Calculated properties

trigonal InGaPAs in No. 156 (biaxial ε<sub>∥</sub> = +3%, (0001) plane) was studied in DFT-PBE, where its strain energy per atom equals 16.83 meV/atom and its average in-plane stress (σ<sub>xx</sub> + σ<sub>yy</sub>)/2 (tensile > 0) equals 3.458 GPa.
Within LAK, cubic In<sub>4</sub>SbAs<sub>3</sub> in No. 215 (biaxial ε<sub>∥</sub> = +3%, (001) plane) is found to have a strain energy per atom of 10.02 meV/atom and an average in-plane stress (σ<sub>xx</sub> + σ<sub>yy</sub>)/2 (tensile > 0) of 1.675 GPa.
Within PET-OMAD-S (machine-learned potential), monoclinic TaVP<sub>2</sub> in No. 5 (biaxial ε<sub>∥</sub> = -1%, (001) plane) is found to have a strain energy per atom of 4.042 meV/atom and an average in-plane stress (σ<sub>xx</sub> + σ<sub>yy</sub>)/2 (tensile > 0) of -4.631 GPa.
monoclinic Li<sub>2</sub>Pt<sub>7</sub>Pd<sub>7</sub> in No. 8 (biaxial ε<sub>∥</sub> = +1.6%, (010) plane) was studied in PET-OMat-S (machine-learned potential), where its strain energy per atom equals 6.621 meV/atom and its average in-plane stress (σ<sub>xx</sub> + σ<sub>yy</sub>)/2 (tensile > 0) equals 4.367 GPa.
Within DFT-PBE, zinc-blende GaAs in F-43m (-1% uniaxial strain along [111]) is found to have a strain energy per atom of 0.891 meV/atom and an applied uniaxial stress (σ > 0 for tension) of -1.189 GPa.
Within PET-MAD-S 1.6 (machine-learned potential), 2H-SiC (-1.2% [1-100] uniaxial strain) is found to have a strain energy per atom of 2.019 meV/atom and an applied uniaxial stress (σ > 0 for tension) of -5.224 GPa.
Hg2CdTe3 in C2 (+2.4% biaxial strain in the (001) plane) was studied in DFT (LDA), where its strain energy per atom equals 4.766 meV/atom and its average in-plane stress (σ<sub>xx</sub> + σ<sub>yy</sub>)/2 (tensile > 0) equals 1.060 GPa.
Zn2SSe in P3m1 (+1% biaxial strain in the (0001) plane) was studied in Stillinger-Weber (force field), where its strain energy per atom equals 1.778 meV/atom and its average in-plane stress (σ<sub>xx</sub> + σ<sub>yy</sub>)/2 (tensile > 0) equals 1.318 GPa.
rutile MgF<sub>2</sub> in No. 136 (biaxial ε<sub>∥</sub> = +1%, (001) plane) was studied in DFT-PBE, where its strain energy per atom equals 0.849 meV/atom and its average in-plane stress (σ<sub>xx</sub> + σ<sub>yy</sub>)/2 (tensile > 0) equals 1.694 GPa.
Within DFT-PBE, rhombohedral GaP in No. 166 (biaxial ε<sub>∥</sub> = -1.5%, (0001) plane) is found to have a strain energy per atom of 5.137 meV/atom and an average in-plane stress (σ<sub>xx</sub> + σ<sub>yy</sub>)/2 (tensile > 0) of -2.689 GPa.
hexagonal ZrSiC<sub>2</sub> in No. 186 (biaxial ε<sub>∥</sub> = -2%, (0001) plane) was studied in PET-OMAD-S (machine-learned potential), where its strain energy per atom equals 9.507 meV/atom and its average in-plane stress (σ<sub>xx</sub> + σ<sub>yy</sub>)/2 (tensile > 0) equals -6.037 GPa.
trigonal Se in No. 152 (+0.5% [0001] uniaxial strain) was studied in DFT (LDA), where its strain energy per atom equals 0.133 meV/atom and its applied uniaxial stress (σ > 0 for tension) equals 0.367 GPa.
Within PET-OMat-S (machine-learned potential), WMoO6 in Amm2 (+1.5% uniaxial strain along [010]) is found to have a strain energy per atom of 1.451 meV/atom and an applied uniaxial stress (σ > 0 for tension) of 2.141 GPa.
orthorhombic VNbO<sub>4</sub> in No. 65 (biaxial ε<sub>∥</sub> = +1%, (001) plane) was studied in PET-OMat-S (machine-learned potential), where its strain energy per atom equals 2.026 meV/atom and its average in-plane stress (σ<sub>xx</sub> + σ<sub>yy</sub>)/2 (tensile > 0) equals 2.769 GPa.
Within PET-MAD-S 1.6 (machine-learned potential), monoclinic Cs<sub>2</sub>PNO<sub>6</sub> in No. 6 (biaxial ε<sub>∥</sub> = +2%, (100) plane) (remark: doubtful: it relaxed to a cell whose proportions differ from the given one's by over 8%) is found to have a strain energy per atom of 0.594 meV/atom and an average in-plane stress (σ<sub>xx</sub> + σ<sub>yy</sub>)/2 (tensile > 0) of 0.124 GPa.
Within DFT-r2SCAN, monoclinic NiAl<sub>7</sub> in No. 12 (biaxial ε<sub>∥</sub> = -1.5%, (001) plane) is found to have a strain energy per atom of 4.244 meV/atom and an average in-plane stress (σ<sub>xx</sub> + σ<sub>yy</sub>)/2 (tensile > 0) of -3.335 GPa.